We ran DFT (r2SCAN) on Au2NbAl [P4/mmm] and found that its plasma frequency is 6.17 eV, its rms band velocity at the Fermi level is 6.95 ×10⁵ m/s, its figure of merit ρ$_{0λ}$ is 9.62 ×10⁻¹⁶ Ω m², its lowest Drude plasma frequency is 5.22 eV, its highest plasma frequency ω$_p$ in any direction is 6.59 eV and its resistivity × MFP along the best axis is 8.39 ×10⁻¹⁶ Ω m².

We ran DFT (r2SCAN) on Mn2P [P4/nmm] and found that its plasma frequency is 2.37 eV, its rms band velocity at the Fermi level is 2.44 ×10⁵ m/s, its figure of merit ρ$_{0λ}$ is 24.5 ×10⁻¹⁶ Ω m², its lowest Drude plasma frequency is 1.24 eV, its highest plasma frequency ω$_p$ in any direction is 2.77 eV and its resistivity × MFP along the best axis is 18.8 ×10⁻¹⁶ Ω m².

When tetragonal AuRh$_4$Y$_5$ [P4/mmm] is calculated with DFT (r2SCAN), the plasma frequency is 4.44 eV, the rms band velocity at the Fermi level is 5.73 ×10⁵ m/s, the figure of merit ρ$_{0λ}$ is 15.6 ×10⁻¹⁶ Ω m², the lowest Drude plasma frequency is 4.41 eV, the highest plasma frequency ω$_p$ in any direction is 4.52 eV and the resistivity × MFP along the best axis is 14.6 ×10⁻¹⁶ Ω m².

When MgNi2In2 [Pmmn] is calculated with DFT (r2SCAN), the plasma frequency is 5.83 eV, the rms band velocity at the Fermi level is 6.57 ×10⁵ m/s, the figure of merit ρ$_{0λ}$ is 9.92 ×10⁻¹⁶ Ω m², the lowest Drude plasma frequency is 5.21 eV, the highest plasma frequency ω$_p$ in any direction is 6.35 eV and the resistivity × MFP along the best axis is 8.35 ×10⁻¹⁶ Ω m².